When Hf₃Co₂Cu₃ (space group P6̄2m) is calculated with r2SCAN, the bulk modulus is 142 GPa.